Simulation summary

We ran DFT (r2SCAN) on LaPt2Sb2 [P21/m] and found that its absorptive part ε$_2$ of the interband dielectric function averaged from 800 to 2500 nm is 34.

When Cs$_2$Zr$_7$CBr$_{18}$ [R$\bar{3}$] is calculated with r2SCAN+rVV10, the minimum Zr–C interatomic distance is 2.28 Å, the minimum Zr–Br interatomic distance is 2.68 Å and the minimum Cs–Br interatomic distance is 3.75 Å.